{"formula": "Pt-Cu compound PtCu8", "sg": "I4/mmm", "case": "(301) surface plane, slab: large", "xc": "the study of adsorption in BEEF-vdW (on RPBE's structures)", "standard deviation of the hydrogen adsorption energy over the BEEF-vdW ensemble [eV]": 0.09, "standard deviation of the sulfur adsorption energy over the BEEF-vdW ensemble [eV]": 0.17, "σ_BEEF-vdW(ΔE_ads(H) − ΔE_ads(S)) [eV]": 0.14}
{"formula": "K2Zn(N3)N", "sg": "Pbam", "xc": "r²SCAN+rVV10", "mean atomic volume [Å3/atom]": 18.4}
{"formula": "chalcostibite copper antimony disulphide", "case": "(013) surface plane", "xc": "r²SCAN+D4", "surface energy σ [J/m2]": 0.43}
{"formula": "V4AlC3 MAX phase", "xc": "r2SCAN", "net spin moment [Bohr magnetons per atom]": 0.00}
{"formula": "CuAlHf2N4", "sg": "P3m1", "xc": "r2SCAN", "mean atomic volume [Å3/atom]": 12.2}
{"formula": "Cu4GeS4", "sg": "P21/c", "xc": "r2SCAN", "shear modulus of elasticity [GPa]": 27, "Young's modulus [GPa]": 72}
{"formula": "KGaSiSe4", "sg": "I222", "xc": "r²SCAN+rVV10", "E_f [eV/atom]": -0.89}
{"formula": "KLiMg11O10F4", "sg": "P-3m1", "xc": "r2SCAN", "net spin moment [Bohr magnetons per atom]": 0.00}
{"formula": "Sb2Te3", "sg": "Pnma", "xc": "HSE06+D3", "E_f [eV/atom]": -0.09, "experiment": "Sb2Te3 (rhombohedral, R-3m): formation enthalpy = -56.5 kJ/mol, or -0.117 eV/atom (298 K)"}
{"formula": "GdBi11Ge12Te36", "sg": "C2", "xc": "r²SCAN+rVV10", "mean atomic volume [Å3/atom]": 34.1}
{"formula": "La3Al5O12", "sg": "Ia-3d", "case": "(110) surface", "xc": "r2SCAN", "surface energy σ [J/m2]": 1.20}
{"formula": "PbThI6 (lead thorium iodide)", "sg": "P-31c", "xc": "DD-r²SCANH with spin-orbit coupling", "DD-r²SCANH direct–fundamental gap difference Eg,dir − Eg [eV]": 0.00}
{"formula": "LiAg2SbS4", "sg": "I-4", "xc": "HSE06", "calculated min. direct gap [eV]": 1.85, "calculated band gap in the presence of spin-orbit coupling [eV]": 1.84}
{"formula": "Ti-Pd-Ag compound TiPdAg2", "sg": "P2/m", "xc": "r2SCAN", "mass density [g/cc]": 9.37, "cohesive energy [eV/atom]": 3.87, "electronic density of states at the Fermi level N(EF) [per eV per atom]": 0.55}
{"formula": "Zr-Be compound ZrBe2", "sg": "I41/amd", "xc": "r2SCAN", "mass density [g/cc]": 4.41, "energy above the convex hull of competing phases [meV per atom]": 65, "cohesive energy [eV/atom]": 4.57, "electronic density of states at the Fermi level N(EF) [per eV per atom]": 0.74, "experiment": "ZrBe2 (P6/mmm): density = 4.429 g/cm³ (X-ray density)"}
{"formula": "SrSi7P10", "sg": "P1", "xc": "r2SCAN", "mean atomic volume [Å3/atom]": 20.3}
{"formula": "Na3Ba2Th3F18 (sodium barium thorium fluoride)", "sg": "Cm", "xc": "r²SCAN+rVV10", "mass density [g/cc]": 5.80, "energy above the convex hull of competing phases [meV per atom]": 34, "cohesive energy [eV/atom]": 5.67}
{"formula": "zinc tin diphosphide", "sg": "P-3m1", "case": "(0001) surface plane", "xc": "r²SCAN+rVV10", "surface energy σ [J/m2]": 0.21}
{"formula": "O3-NaRhO2", "xc": "HSE06", "net spin moment [Bohr magnetons per atom]": 0.00}
{"formula": "Cs-Ag-Cd compound CsAg4Cd5", "sg": "P4/nmm", "xc": "r²SCAN+rVV10", "surface energy weighted by Wulff facet area fractions [J/m2]": 0.32, "Wulff area fraction of the main facet family [%]": 65, "equilibrium crystal shape (ECS) flatness": 3.91, "elongation of the Wulff shape": 1, "particle sphericity from the Wulff construction": 0.69, "5 nm particle formation energy [eV/atom]": 0.069}
{"formula": "chalcopyrite-ordered In0.5Ga0.5As", "xc": "HSE06", "mean atomic volume [Å3/atom]": 25.5}
{"formula": "Cu3NiTe4 (copper nickel telluride)", "sg": "I-42m", "xc": "r²SCAN+rVV10", "net spin moment [Bohr magnetons per atom]": 0.00}
{"formula": "PrAgTe2 (praseodymium silver telluride)", "sg": "P-421m", "xc": "r²SCAN+rVV10", "E_f [eV/atom]": -1.07}
{"formula": "ScGaAl2O6", "sg": "Pna21", "xc": "HSE06", "calculated energy gap [eV]": 6.02}